{"compound": "C2H5 on PF3-precovered Ir(111) (2.9 PF3/nm²)", "system": "1.03 nm² surface supercell", "method": "RPBE//rev-vdW-DF2", "remark": "the same calculation in rev-vdW-DF2 missed its lab check on clean surfaces", "E_form using CH4 gas and H2 gas as references [eV]": 1.65, "E_ads − E_ads(clean surface), positive if weaker [eV]": 0.07}
{"compound": "Al3Hf", "space_group": "I4/mmm", "system": "self-supporting film (orientation (112), thickness 0.23 nm), D022 structure, 1 atomic layer, 300 K, transport direction [11-1]", "method": "RPBE on rescaled r²SCAN geometries", "remark": "not checked against measurements; the relaxation wasn't fully converged; functionals differ widely on its moments", "G_ball/W (ΔEF = -0.2 eV) [G₀/nm]": 3.10, "G_ball/W (ΔEF = -0.1 eV) [G₀/nm]": 3.04, "G_ball/W (ΔEF = +0.1 eV) [G₀/nm]": 3.29, "G_ball/W (ΔEF = +0.2 eV) [G₀/nm]": 1.93}
{"compound": "short-circuited TiN(111)/Hf0.5Zr0.5O2(001)/TiN(111) capacitor with a polar Pca2_1 film and Ti-terminated electrodes", "system": "8 cation planes thick, ordered alloy, rock-salt TiN strained to fit the film, abrupt single-domain model, polarization counted from cubic fluorite, with Pt in place of the metal of the electrode's first plane at its top interface, polarized away from the top interface, planes counted from the interface that the polarization points away from", "method": "r²SCAN+rVV10", "remark": "not checked against measurements; an electrode reconstructed; the film became distorted at an interface", "avg. cation Bader charge, cation plane no. 7 [e]": 2.55, "avg. cation Bader charge, cation plane no. 8 [e]": 2.03}
{"compound": "amorphous Ga-Zn oxide (Ga:Zn = 1:1)", "system": "O atom (bonded to 1 Ga and 2 Zn at 1.82 to 2.04 Å), defect-free, quenched sample 7", "method": "r²SCAN with semicore states", "remark": "such values missed their lab check; a learned potential made the glass", "C_Q(¹⁷O) [MHz]": 5.26}
{"compound": "C diffusion along the Σ7 (111) twist grain boundary in fcc Cu", "method": "DFT (PBEsol)", "remark": "the same calculation in r2SCAN missed its lab check", "energy of substitutional C above the most favourable C configuration there [eV]": 0.88, "relative stability of the C interstitial (energy above the lowest-energy C state there) [eV]": 0.00}
{"compound": "SiH(NMe2)3 adsorbed on fluorinated anatase TiO2(101), with 5.2 terminal F and 5.2 bridging F per nm²", "system": "molecular adsorption, coverage 0.86 nm⁻²", "method": "HSE06-D3//r²SCAN+rVV10", "remark": "not checked against measurements; the program warned about an electronic state; the gap nearly closes, so it's sensitive to the cell and method; at best metastable, as a reacted form is lower in r2SCAN+rVV10", "E_ads (negative for stable adsorption) [eV]": -0.78}
{"compound": "wurtzite AlN", "space_group": "P63mc", "system": "Ca on Al's site next to Zn on Al's site, in its lowest form at each charge", "method": "HSE06 hybrid DFT", "remark": "the spin is unsure; not checked against measurements", "defect level E(+1/0) − Ev, hydrostatic strain with ΔV/V₀ = -1.5% [eV]": 0.401, "defect level E(+1/0) − Ev, hydrostatic strain with ΔV/V₀ = +1.5% [eV]": 0.410, "thermodynamic transition level ε(+1/0) relative to the valence band maximum under -2% biaxial strain in the (001) plane [eV]": 0.561, "thermodynamic transition level ε(+1/0) relative to the valence band maximum under +2% biaxial strain in the (001) plane [eV]": 0.253, "defect level E(+1/0) − Ev in the most stable orientation, uniaxially stressed along [100] to -1% strain [eV]": 0.438, "defect level E(+1/0) − Ev in the most stable orientation, uniaxially stressed along [100] to +1% strain [eV]": 0.376}
{"compound": "(101)-oriented alpha-cristobalite SiO2 with 4.9 Q3 Si-OH surface sites per nm²", "system": "band of the O-H stretch of OH bonded to Hf and Ta (one mode per cell) at the reacting site after the step Ta-O-H* + HfCl4 → Ta-O-HfCl3* + HCl (earlier: TaCl5 binds at O-H and loses Cl as HCl, then H2O replaces the grafted group's Cl with OH, releasing HCl (four times)), 1.6 nm² supercell", "method": "DFT (PBEsol)", "remark": "not checked against measurements; the product may have lower forms; rough, from few k-points", "in-plane IR intensity per cell (x + y) [km/mol]": 79}